Calculated properties

crystal  symmetry  case  functional  surface energy σ [J m-2]
trigonal Hg3SSeTe  P3m1  (11-20) surface plane, 6.7 Å thick film  SevenNet-l3i5 (machine-learned potential)  0.11